Q: What does r²SCAN give for AlN$_{2}$Zr$_{4}$(0001) [P6$_{3}$/mmc] (remark: on (0001), next to Zr)?
A: The E$_{ads}$(dissociated H$_{2}$O, adjacent fragments, r2SCAN) is -3.57 eV.